First-principles data

rhombohedral GaCu₂Sr (R3̄m), Cd-on-Ga substitution, 25% Cd | vdW-DF-cx | density of states within about 0.4 eV of the Fermi level: 0.475 states/eV per atom
Si2CO2 (I-4m2), sheet, 2 layers | LDA | cleavage energy: 0.24 J/m2
cubic HgSr (Pm3̄m), Ga-on-Hg substitution, 1 in 16 | PET-OMAD-S (machine-learned potential) | substitution energy: 0.47 eV
tetragonal NiLaSi (I4₁md), under -1.5% of biaxial strain in the (001) plane (on the ordered crystal's own axes) | LDA | density of states within about 0.4 eV of the Fermi level: 0.784 states/eV per atom
hexagonal MoSeTe (P6₃mc), ultrathin sheet, 1 layer | rev-vdW-DF2 | hole mass (harmonic mean over directions): 0.851 m_e
hexagonal Nb₃S₄ (P6₃/m), neutral S vacancy (6-fold site), 28-atom cell | GFN1-xTB (tight binding) | density of states within about 0.4 eV of the Fermi level: 0.882 states/eV per atom
monoclinic InAlSc₆N₈ (P2) | PBEsol | volume: 11.1 Å³/atom
In3GaSbP3 (R3m), neutral Ga vacancy, 32-atom cell, from the pure elements | LDA | formation energy: 2.30 eV
trigonal Pt₃SSe₅ (P31m), ultrathin sheet, 1 layer | HSE06 (remark: doubtful) | ionization energy: 6.36 eV
RhCo (R-3m), (11-20) surface, 4.0 Å film | PBE | work function: 4.34 eV
WMo2Si6 (C222), (001) surface, 19.8 Å film | r2SCAN | calculated band gap: 0.00 eV
Si3C2Ge (Imm2), (100) surface, 8.0 Å film | r2SCAN | electron affinity: 5.00 eV
trigonal Zn₂MgO₃ (P3m1), (112̄0) surface, 4.9 Å film | PBE | ionization energy: 5.66 eV
rhombohedral GaInSSe (R3m) | PET-OMAD-S+D3(BJ) (machine-learned potential) | volume: 23.7 Å³/atom
γ′-AlCo₃, (111) surface, 8.1 Å film | PBEsol | mean distance to the nearest neighbour: 2.415 Å | distance between the film's outermost nuclei: 6.541 Å | shortest distance between two atoms: 2.388 Å
SnPtS4 (P-3m1), Sb substituting for Pt, 1 in 4 | HSE06 (remark: doubtful) | net spin moment of the cell: 0.993 μB